Computed values

ScIr2NiB [P4/mmm, No. 123], neutral boron-on-nickel antisite (B_Ni), 30-atom simulation cell by HSE → density of states N(E) averaged over approximately EF ± 0.4 eV 0.195 states/eV per atom
β-lead dioxide, (110) face, d_slab = 14.1 Å by HSE → electron affinity 7.8 eV
CaTlI3 [P21/m, No. 11], 2D sheet, 3-layer slab by rVV10 → me* 0.75 m₀
AgBi3O4Br2 [Amm2, No. 38], (110) face, d_slab = 7.8 Å by HSE12 → ionization potential (IP) 6.1 eV
GaAl2N2P [P3m1, No. 156], aluminum-site lead (Pb_Al) (site 3 of 4), on 1 of 16 sublattice sites by r²SCAN → density of states N(E) averaged over approximately EF ± 0.4 eV 0.083 states/eV per atom
Pd5HgSe [P4/mmm, No. 123], neutral vacant mercury site (Va_Hg), supercell size: 28 atoms, reference: pure elements by HSE (remark: doubtful: it includes the strain energy of another functional's geometry) → formation energy E_f 2.6 eV
MgV2Cl6 [C2/m], sheet, 2 layers by r²SCAN (remark: not the ground state; doubtful) → directionally averaged hole effective mass (harmonic mean) 4.421 m₀
V2Mo13 [P-1], (100) surface, 10.2 Å film by GGA-PBEsol → electron work function 4.1 eV
MgCd3S3Se [Cm, No. 8], (010) face, d_slab = 6.2 Å by HSE → calculated min. direct gap 2.936 eV
SrNi2Ga2 [I4/mmm, No. 139], (100) face, d_slab = 12.4 Å by N12 → electron work function 3.3 eV
ScCoP [P31m, No. 157], neutral vacant phosphorus site (Va_P) (next to 6 Co and 3 Sc), supercell size: 27 atoms, reference: pure elements by rMS-RPBEl (remark: doubtful: it includes the strain energy of another functional's geometry) → formation energy E_f 2.4 eV
Cs2TeCl4Br2 [I4/mmm, No. 139], (100) face, d_slab = 3.8 Å by r²SCAN → calculated energy band gap 3.0 eV
NbWAl10 [P312], Si substituting for Al (site 2 of 5), 1 in 40 by r²SCAN → density of states N(E) averaged over approximately EF ± 0.4 eV 0.272 states/eV per atom
Ca2WO5 [C2, No. 5], (001) face, d_slab = 5.4 Å by BLYP → electron affinity 1.4 eV
WRu3 [I4/mmm, No. 139], (100) face, d_slab = 3.8 Å by PBEsol+DMFT → calculated energy band gap 0.0 eV
Ge2VF8 [C2/m, No. 12] by N12 → max. atomic spin moment ms 0.956 μ_B